Relaxed structures from a DFT study of these cases:
- an O vacancy with 2 N in place of 2 O beside it near the interface of amorphous SiO2 on β-Ga2O3(-201)
- an O vacancy near the interface of amorphous SiO2 on β-Ga2O3(-201)

They can include metastable forms and reference structures, such as a clean host or a free molecule. Learned potentials proposed many of the starting structures, and made any amorphous part.

A periodic cell (Ga60N2O153Si33, charge -2), relaxed in HSE06:
248
Lattice="10.5862 0 0 0.3246 10.5813 0 0 0 27.0751" pbc="T T T"
Ga 4.122 6.831 0.332
Ga 8.013 0.578 0.4
Ga 10.286 2.872 0.689
Ga 1.783 4.748 0.706
O 9.804 1.091 0.835
O 3.538 5.148 0.818
O 5.847 7.165 0.917
O 8.061 9.379 0.901
O 8.995 6.522 1.044
O 1.459 3.006 1.103
O 2.087 0.313 1.214
O 10.778 8.879 1.257
O 6.951 1.632 1.411
O 3.047 7.994 1.381
Ga 6.395 8.826 1.373
O 4.14 2.357 1.491
O 6.316 4.451 1.468
O 5.147 10.097 1.528
O 9.079 3.857 1.567
O 0.846 5.983 1.658
Ga 4.585 4.063 2.235
Ga 0.181 0.052 2.294
Ga 7.461 3.216 2.326
Ga 6.605 6.079 2.338
Ga 9.059 8.442 2.28
Ga 5.336 1.193 2.367
Ga 2.501 2.076 2.423
Ga 3.551 9.588 2.45
Ga 9.713 5.449 2.549
Ga 1.507 7.521 2.453
O 7.234 7.974 2.977
O 9.549 10.034 3.247
O 0.808 1.515 3.29
O 1.732 9.29 3.33
O 2.996 3.668 3.38
O 7.977 5.296 3.448
O 5.096 5.655 3.372
O 10.069 7.264 3.405
O 3.505 0.721 3.475
O 5.806 2.847 3.473
O 6.412 0.049 3.606
O 8.58 2.235 3.622
O 4.592 8.486 3.647
O 0.179 4.341 3.692
O 2.37 6.482 3.757
Ga 8.065 0.577 4.182
Ga 10.258 2.661 4.221
Ga 1.874 4.785 4.266
Ga 4.081 6.838 4.288
Ga 6.229 9.016 4.283
Ga 3.443 0.887 5.349
Ga 5.63 3.032 5.304
Ga 7.801 5.196 5.309
Ga 9.956 7.291 5.295
Ga 1.571 9.383 5.259
O 5.148 1.337 5.838
O 7.337 3.506 5.817
O 9.507 5.601 5.846
O 1.067 7.708 5.798
O 3.268 9.766 5.805
O 0.093 0.008 6.013
O 7.939 0.682 6.029
O 6.6 6.361 6.03
O 8.745 8.477 5.97
O 2.294 2.102 6.096
O 10.139 2.782 6.068
O 4.466 4.193 6.107
O 1.714 4.867 6.102
O 3.881 6.963 6.106
O 6.041 9.107 6.079
Ga 0.746 1.517 7.14
Ga 8.339 2.436 7.07
Ga 10.538 4.508 7.114
Ga 2.104 6.609 7.077
Ga 7.214 7.886 7.119
Ga 4.254 8.744 7.145
Ga 9.412 10.013 7.051
Ga 6.116 0.333 7.157
Ga 2.944 3.593 7.193
Ga 5.081 5.725 7.154
O 2.668 8.157 8.043
O 7.65 9.642 8.044
O 9.533 1.203 8.066
O 6.807 1.877 8.097
O 8.97 3.941 8.14
O 3.293 5.367 8.123
O 0.544 6.058 8.093
O 5.469 7.486 8.091
O 4.867 10.311 8.07
O 1.135 3.288 8.158
O 10.457 8.903 8.208
O 1.785 0.425 8.318
O 6.124 4.62 8.348
O 8.274 6.767 8.266
O 3.98 2.513 8.415
Ga 9.954 7.252 8.833
Ga 7.786 5.116 8.934
Ga 1.549 9.354 8.869
Ga 3.461 0.834 9.114
Ga 5.64 2.956 9.078
Ga 9.323 1.376 9.928
Ga 7.434 9.84 9.94
Ga 3.135 5.533 9.988
Ga 5.258 7.644 9.989
Ga 0.958 3.429 10.057
O 9.181 10.247 10.32
O 6.981 8.115 10.373
O 5.997 0.549 10.472
O 0.403 1.779 10.527
O 4.841 5.912 10.453
O 4.066 8.862 10.495
O 2.617 3.912 10.621
O 9.822 7.301 10.661
O 1.323 9.416 10.69
O 3.013 1.257 10.81
O 7.653 5.209 10.786
O 2.015 6.761 10.761
O 5.559 3.172 10.936
O 10.361 4.593 10.936
O 8.334 2.365 11.189
Ga 7.935 7.078 11.641
Ga 10.222 9.216 11.583
Ga 0.471 6.208 11.691
Ga 2.735 8.389 11.681
Ga 1.483 0.74 11.879
Ga 5.744 4.904 11.871
Ga 6.323 1.601 11.966
Ga 3.534 2.75 11.978
Ga 8.746 4.152 11.991
O 8.647 8.694 12.38
O 10.367 0.225 12.59
O 6.286 6.558 12.56
O 0.658 7.876 12.83
O 2.829 9.982 12.763
Ga 9.031 1.425 12.882
O 4.664 1.496 12.887
O 4.169 4.389 12.852
O 1.911 2.328 12.953
O 1.401 5.201 13.037
O 8.917 5.995 12.965
O 3.668 7.333 12.985
Ga 4.64 10.247 12.998
O 6.966 3.843 13.209
O 9.668 3.119 13.329
N 7.381 0.787 13.355
Ga 3.106 5.722 13.497
Ga 0.812 3.565 13.713
Ga 7.674 9.576 13.674
Ga 5.46 7.823 13.761
Si 8.323 6.685 14.422
Si 0.51 7.915 14.449
N 7.254 8.004 14.516
Si 6.974 3.971 14.844
O 0.821 9.42 14.946
O 9.725 7.296 15.045
O 1.611 6.91 15.082
O 7.761 5.352 15.221
O 0.733 4.202 15.444
O 4.695 7.341 15.408
O 5.475 4.037 15.529
O 7.632 2.662 15.581
O 9.22 0.43 15.664
O 3.108 5.196 15.684
Si 1.474 5.526 15.922
Si 0.452 10.481 16.087
O 1.121 1.182 16.299
Si 8.046 1.328 16.366
Si 4.149 4.149 16.41
O 3.228 2.822 16.465
Si 4.786 8.089 16.775
O 6.8 0.42 16.91
O 3.854 9.447 16.878
O 6.299 8.536 17.21
Si 2.075 2.056 17.295
O 0.898 5.941 17.363
O 0.507 9.607 17.44
O 8.836 1.756 17.718
O 4.457 4.622 17.948
O 4.199 7.2 18.03
Si 6.692 9.866 18.009
O 8.034 4.188 18.203
O 2.936 1.109 18.261
O 1.246 3.002 18.329
Si 3.762 10.178 18.324
Si 10.726 6.304 18.73
O 9.103 6.465 18.715
Si 4.83 5.954 18.813
O 6.431 6.18 18.848
Si 8.395 2.767 18.86
Si 0.971 9.24 18.931
O 5.316 10.23 18.854
O 7.935 9.592 19.036
Si 7.857 5.513 19.108
O 2.552 9.482 19.183
O 0.721 7.691 19.274
O 7.037 2.242 19.59
Si 0.57 3.498 19.718
O 0.494 5.108 19.746
O 10.518 10.117 19.834
O 9.666 2.882 19.853
O 4.274 5.915 20.342
Si 8.971 9.833 20.258
O 7.868 5.024 20.655
O 8.105 0.492 21.124
Si 6.94 1.587 21.072
O 1.35 3.112 21.061
O 5.5 0.9 21.329
O 9.069 8.592 21.303
O 3.324 10.287 21.721
Si 4.377 5.599 21.937
Si 7.286 4.381 22.021
O 3.507 2.312 22.115
O 7.324 2.765 22.103
Si 4.12 0.84 22.163
O 5.717 4.729 22.171
Si 2.311 3.355 22.325
O 3.019 4.806 22.354
O 0.874 8.81 22.516
Si 9.812 8.68 22.746
Si 2.157 9.791 22.798
O 4.518 6.875 22.926
O 8.254 4.944 23.173
O 1.189 0.603 23.262
O 9.28 10.02 23.497
O 9.319 7.363 23.551
O 4.489 0.568 23.711
O 1.476 3.094 23.716
O 3.046 9.201 24.006
Si 8.282 6.241 24.136
O 6.748 6.672 24.27
Si 0.942 1.713 24.388
Si 5.233 7.204 24.376
O 5.529 8.797 24.565
Si 4.385 9.903 24.628
O 9.956 1.587 24.75
Si 9.016 0.237 24.902
O 8.757 5.806 25.594
O 4.311 6.729 25.591
O 7.706 0.722 25.672
O 1.716 1.396 25.784
O 9.938 9.672 25.893
O 4.092 10.429 26.125
O 0.254 7.217 26.294
O 1.806 9.365 26.316
Si 2.273 0.143 26.672
O 0.147 4.615 26.708
Si 0.383 8.762 26.694
Si 9.824 6.021 26.774
